Calculated properties

Q: What does r²SCAN+rVV10 give for beta-Hg2MoO4 in P21/c?
A: The magnetic moment is 0.00 μB/atom.

Task: estimate the r²SCAN result for tetragonal PrMg4Pd2Pb in I4/mmm, #139 (remark: 4f moments left out; the magnetic order is undecided).
Answer: magnetic moment 0.00 μB/atom

Q: What does r²SCAN give for orthorhombic Pu2RuSi3 in Fmmm, #69?
A: The magnetic moment is 0.00 μB/atom.

Task: estimate the r²SCAN+U result for monoclinic FePO4·H2O in C2/c, #15.
Answer: theoretical density 3.19 g/cm³ and decomposition energy (negative if stable) -23 meV per atom